Task: estimate the r2SCAN meta-GGA result for NbTaCr₂O₈ (C222) (remark: doubtful: it includes the strain energy of another functional's geometry).
Answer: mixing energy relative to CrNbO₄ and CrTaO₄ in the I4̄m2 structure 0.272 meV per atom